Computed values

gallium(III) arsenide, Cl incorporated on the As sublattice, charge state 0, optimized geometry with off-center Cl, 1E20 defects/cc
functional: PBEsol (partly with r2SCAN force constants) + T-matrix and Boltzmann transport
remark: the same calculation in r2SCAN missed its lab check; rough, as an atom is too loosely held to be harmonic
lattice contribution to the thermal conductivity at 200 K: 15.4 W/mK
lattice contribution to the thermal conductivity at 400 K: 9.96 W/mK
lattice contribution to the thermal conductivity at 600 K: 7.51 W/mK

cubic diamond (carbon), interstitial Mg, charge +2, defect conc. 1E20 cm-3, w/o free-carrier scattering
functional: PBEsol (partly with r2SCAN force constants) + T-matrix and Boltzmann transport
remark: the same calculation in r2SCAN missed its lab check on dopants that give free carriers; from a small supercell, whose images affect the defect strongly
lattice contribution to the thermal conductivity at 200 K: 1200 W/mK
lattice contribution to the thermal conductivity at 400 K: 422 W/mK
lattice contribution to the thermal conductivity at 600 K: 336 W/mK

3C-carborundum (F4̄3m, No. 216), Zr incorporated on the C sublattice, 1E20 defects/cm3 of charge +2, Zr shifted off its lattice site (interstitial-like, adjacent vacancy), phonon scattering by carriers not included
functional: r2SCAN + T-matrix and Boltzmann transport
remark: this method missed its lab check on dopants that give free carriers; the defect's scattering is probably a little low; may not be converged in the phonon mesh
lattice contribution to the thermal conductivity at 200 K: 214 W/mK
lattice contribution to the thermal conductivity at 400 K: 129 W/mK
lattice contribution to the thermal conductivity at 600 K: 96.1 W/mK

aluminium nitride, Bi incorporated on the Al sublattice, neutral defects, 1 × 10²⁰ cm⁻³, directionally averaged
functional: HSE06 (partly with r2SCAN force constants) + T-matrix and Boltzmann transport
remark: the same calculation in r2SCAN missed its lab check
lattice contribution to the thermal conductivity at 200 K: 112 W/mK
lattice contribution to the thermal conductivity at 400 K: 81.8 W/mK
lattice contribution to the thermal conductivity at 600 K: 63.1 W/mK